Ba$_2$ReO$_5$ (space group Pnma)
functional: r²SCAN
density ρ: 7.38 g/cm3
formation energy with respect to competing phases: 0 meV per atom
cohesive energy per atom: 5.81 eV atom⁻¹